Computed values

We ran r2SCAN on a Cu-on-Si substitution in Ba1 Si2 (P6/mmm) (site fraction 1/24) (remark: doubtful: the cells may differ in a second way, such as a distortion that only some of them made, so their differences needn't come from the stated change) and found that its lattice constant c is 5.161 Å and its change in volume per atom is -0.423 %.
When Sn substituting for Al in YPd5Al2 (Fmmm) (1 in 8) is calculated with r2SCAN, the lattice constant c is 14.87 Å, the mean distance from the doped site to its 12 nearest neighbours is 2.772 Å and the change in volume per atom is 1.667 %.
We ran r2SCAN on a Tl-on-In substitution in Ag1 In1 Se2 (R-3m) (site fraction 1/7) (remark: doubtful) and found that its lattice constant c is 19.77 Å.
When Au substituting for Cd (site 4 of 4) in Cd4Hg2S3Se3 (Pmm2) (1 in 8) is calculated with r2SCAN (remark: doubtful), the lattice constant c is 17.81 Å.
We ran r2SCAN on a S-on-O substitution (next to 2 Ir and 1 Ni) in Ir1 Ni1 O4 (I4₁md) (site fraction 1/16) and found that its lattice constant c is 6.189 Å, its mean distance from the doped site to its 3 nearest neighbours is 2.115 Å and its change in volume per atom is 5.075 %.
We ran r2SCAN on a Cd-on-Ti substitution in O5 Ti4 (I4/m) (dopant: Cd, 25%) and found that its lattice constant c is 4.019 Å, its mean distance from the doped site to its 6 nearest neighbours is 2.264 Å and its change in volume per atom is 14.69 %.
We ran PBEsol on Cl6 Cu1 In1 La1 Tl1 (R3) (remark: doubtful) and found that its lattice constant c is 18.16 Å.
We ran r2SCAN on a Br-on-Te substitution (site 4 of 5) in Cd1 Mg1 Te5 Zn3 (Imm2) (dopant: Br, 10%) (remark: doubtful) and found that its lattice constant c is 31.34 Å.
We ran r2SCAN on an Ir-on-vanadium substitution in tetragonal scheelite BiVO₄ (I4₁/a) (site fraction 1/4) (remark: doubtful) and found that its lattice constant c is 11.53 Å and its change in volume per atom is 2.757 %.
When a P-on-Sb substitution (next to 2 Al and 2 Ga) in Al1 As4 Ga5 Sb2 (Pmm2) (dopant: P, 25%) is calculated with HSE06 (remark: doubtful), the lattice constant c is 17.29 Å.
When a Sn-on-S substitution in chalcopyrite AgAlS₂ (dopant: Sn, 12.5%) is calculated with PBEsol, the lattice constant c is 10.45 Å, the mean distance from the doped site to its 4 nearest neighbours is 2.648 Å and the change in volume per atom is 2.813 %.
When a Cl-on-S substitution in Ag1 Pt2 S4 (I4₁/amd) (site fraction 1/16) is calculated with r2SCAN, the lattice constant c is 10.38 Å, the mean distance from the doped site to its 4 nearest neighbours is 2.801 Å and the change in volume per atom is 1.248 %.
When a Ti-on-Bi substitution in Bi2 Ge1 Se4 (R-3m) (site fraction 1/8) is calculated with r2SCAN+rVV10 (remark: doubtful), the lattice constant c is 38.90 Å.
We ran r2SCAN on a Ca-on-Ga substitution in Ga2 S2 Te1 (I4₁md) (dopant: Ca, 25%) and found that its lattice constant c is 10.54 Å, its mean distance from the doped site to its 4 nearest neighbours is 2.825 Å and its change in volume per atom is 16.97 %.
We ran PBEsol on Ga1 Hg2 Na1 O4 (I-42m) (remark: doubtful) and found that its lattice constant c is 8.885 Å.
We ran r2SCAN on HfPtGe (P31m) and found that its lattice constant c is 3.889 Å.